Computed values

Calculations on potassium hexafluorotitanate(IV) (P-3m1) with HSE06 yield a calculated energy band gap of 7.1 eV.

Calculations on AgAlCs2F6 (Fm-3m) with r2SCAN, of the electrons alone, at long wavelengths yield a real part of the refractive index of 1.560 and a birefringence of 0.000.